First-principles data

- substitutional carbon on the oxygen site with additional hydrogen in the vicinity of the amorphous Al2O3/bixbyite In2O3(001) interface, 6.2 Å into the bixbyite In2O3 from interface 1: TASK (remark: one site in one model; a metastable level in HSE06; includes a wider rearrangement of the stack; the same calculation in HSE06 missed its lab check) +3/+2 ionization level above the VBM of bixbyite In2O3 1.65 eV